SevenNet-l3i5 (machine-learned potential) gives MgCd5Te6 (C222) (+3% shear strain between [010] and [001]) an energy relative to the unstrained cell of 1.643 meV/atom and a shear stress of 0.488 GPa.
PET-OMAD-S (machine-learned potential) gives Ga2CS (I-42d) (-2.4% biaxial strain in the (100) plane) an energy relative to the unstrained cell of 10.79 meV/atom and a mean in-plane stress, positive in tension of -4.662 GPa.
SG4 gives rhombohedral CsBrF6 (R-3m, #166) (+2.25% biaxial strain parallel to (11-20)) an energy relative to the unstrained cell of -0.240 meV/atom and a mean in-plane stress, positive in tension of 0.282 GPa.
PBEsol predicts that rhombohedral BiInRb2I6 (R-3, #148) (-1.2% biaxial strain parallel to (11-20)) has an energy relative to the unstrained cell of 0.665 meV/atom and a mean in-plane stress, positive in tension of -0.192 GPa.
r2SCAN gives orthorhombic RuN2 (Pnnm, #58) (+4.5% axial strain along [001] at fixed cross-section) an energy relative to the unstrained cell of 23.91 meV/atom and a uniaxial stress, positive in tension of 17.93 GPa.
r2SCAN gives NaHS (I4/m) (-1.2% biaxial strain in the (001) plane) an energy relative to the unstrained cell of 0.720 meV/atom and a mean in-plane stress, positive in tension of -0.578 GPa.
r2SCAN predicts that thortveitite-type Sc2Ge2O7 (-0.75% biaxial strain parallel to (100)) has an energy relative to the unstrained cell of 0.891 meV/atom and a mean in-plane stress, positive in tension of -1.531 GPa.
MACE-MPA-0 (machine-learned potential) predicts that orthorhombic OsMn2Si (Pmmm, #47) (+1.2% biaxial strain parallel to (100)) has an energy relative to the unstrained cell of 3.290 meV/atom and a mean in-plane stress, positive in tension of 3.635 GPa.
PET-OMAD-S (machine-learned potential) predicts that SnSi3 (Cmcm) (-3% biaxial strain in the (001) plane, other dimensions held) has an energy relative to the unstrained cell of 23.47 meV/atom and a mean in-plane stress, positive in tension of -5.751 GPa.
r2SCAN predicts that rhombohedral Sr2KO6I (R-3, #148) (+0.75% biaxial strain parallel to (11-20)) has an energy relative to the unstrained cell of 0.535 meV/atom and a mean in-plane stress, positive in tension of 0.736 GPa.
r2SCAN-L predicts that ScInSe2 (P63/mmc) (+2% biaxial strain in the (0001) plane) has an energy relative to the unstrained cell of 4.312 meV/atom and a mean in-plane stress, positive in tension of 1.757 GPa.
r2SCAN+D4 gives rhombohedral ordered Mg0.2Cd0.2Zn0.6S (R3m, #160) (+1% biaxial strain parallel to (0001)) an energy relative to the unstrained cell of 1.701 meV/atom and a mean in-plane stress, positive in tension of 1.281 GPa.